HSE06 hybrid DFT run on VW₂N₃ in R32, no. 155 finished: enthalpy of formation = -0.53 eV atom⁻¹
PET-MAD-S 1.6 (machine-learned potential) run on ScAuS₂ in R3m, no. 160 finished: enthalpy of formation = -1.31 eV atom⁻¹
r2SCAN meta-GGA run on Y3LuCo4 in Cm finished: enthalpy of formation = -0.05 eV atom⁻¹
HSE06 hybrid DFT run on KLiO in F-43m, no. 216 finished: enthalpy of formation = -1.02 eV atom⁻¹
OFR2 run on YTiSi in P4/nmm, no. 129 finished: enthalpy of formation = -0.70 eV atom⁻¹
DFT (PBEsol) run on Cu₂CoSiS₄ in I-42m, no. 121 (remark: not the ground state) finished: enthalpy of formation = -0.43 eV atom⁻¹
r2SCAN meta-GGA run on Y₂Ir₃Cu in R-3m, no. 166 finished: enthalpy of formation = -0.73 eV atom⁻¹
MACE-MPA-0 (machine-learned potential) run on TaNiGa in I4mm, no. 107 finished: enthalpy of formation = -0.33 eV atom⁻¹